Simulation summary

crystal; space group; system; method; energy relative to the unstrained cell [meV/atom]; uniaxial stress, positive in tension [GPa]
Be2Zn3CdSe2Te4; C2; +2% uniaxial strain along [100]; PET-OMat-S (machine-learned potential); 1.472; 0.929